Computed values

Mg on Al's site next to Zn on Al's site in α-Al2O3 (R-3c) (charge 0, spin 1, about C1 symmetry, nucleus: O with 2 Al at 1.84 to 1.93 Å, 1 Mg at 1.99 Å and 1 Zn at 2.24 Å, with the most spin) was studied in PBEsol on HSE06 geometries, where its isotropic ¹⁷O hyperfine coupling a equals -9.16 MHz, its axial ¹⁷O hyperfine coupling b (A∥ = a + 2b) equals -35.5 MHz, its quadrupole coupling eQVzz/h of ¹⁷O equals -8.03 MHz and its net spin on the atom (in its Voronoi cell) equals 0.453 electrons.
Hf on Zr's site next to Y on Zr's site in monoclinic ZrO2 (P21/c) (charge +1, spin 1, about C1 symmetry, nucleus: O with 3 Zr at 2.07 to 2.17 Å, 2.67 Å from the atom with the most spin) was studied in DFT-HSE06, where its isotropic ¹⁷O hyperfine coupling a equals -4.82 MHz, its axial ¹⁷O hyperfine coupling b (A∥ = a + 2b) equals -5.08 MHz, its quadrupole coupling eQVzz/h of ¹⁷O equals 0.84 MHz, its field-gradient asymmetry η equals 0.88, its net spin on the atom (in its Voronoi cell) equals 0.058 electrons and its net s spin on the atom (in its PAW sphere) equals 0.002 electrons.
A tantalum-on-gallium substitution (Ta_Ga) in beta-gallium(III) oxide (C2/m, #12) (charge +1, spin 1/2, on the Ga site with 6 O at a mean 2.00 Å, about Cs symmetry, nucleus: O with 4 Ga at 1.87 to 2.09 Å, 3.66 Å from the atom with the most spin, mean of 2 alike) was studied in DFT-HSE06 (remark: sensitive to the k-mesh), where its isotropic ¹⁷O hyperfine coupling a equals -5.52 MHz, its axial ¹⁷O hyperfine coupling b (A∥ = a + 2b) equals -0.64 MHz, its quadrupole coupling eQVzz/h of ¹⁷O equals -2.41 MHz, its field-gradient asymmetry η equals 0.29, its net spin on the atom (in its Voronoi cell) equals 0.004 electrons and its net s spin on the atom (in its PAW sphere) equals 0.001 electrons.
A scandium-on-hafnium substitution adjacent to a tungsten-on-hafnium substitution (Sc_Hf–W_Hf) in m-hafnia (charge 0, spin 1/2, about C1 symmetry, nucleus: O with 1 W at 1.92 Å and 2 Hf at 2.15 to 2.18 Å, 1.92 Å from the atom with the most spin) was studied in DFT-HSE06, where its isotropic ¹⁷O hyperfine coupling a equals 3.53 MHz, its axial ¹⁷O hyperfine coupling b (A∥ = a + 2b) equals -5.76 MHz, its net spin on the atom (in its Voronoi cell) equals 0.030 electrons and its net p spin on the atom (in its PAW sphere) equals 0.002 electrons.
Within DFT-HSE06, a silicon-on-hafnium substitution adjacent to a tantalum-on-hafnium substitution (Si_Hf–Ta_Hf) in HZO (HfZrO4) (Pc, #7) (polar orthorhombic phase, Hf and Zr in alternate (001) planes, charge 0, spin 1/2, about C1 symmetry, nucleus: O with 1 Ta at 1.95 Å and 2 Zr at 2.03 to 2.11 Å, 1.95 Å from the atom with the most spin) (remark: this charge is never the stable one) is found to have an isotropic ¹⁷O hyperfine coupling a of 3.63 MHz, an axial ¹⁷O hyperfine coupling b (A∥ = a + 2b) of -2.09 MHz, a quadrupole coupling eQVzz/h of ¹⁷O of 1.51 MHz, a field-gradient asymmetry η of 0.11, a net spin on the atom (in its Voronoi cell) of 0.018 electrons and a net s spin on the atom (in its PAW sphere) of -0.001 electrons.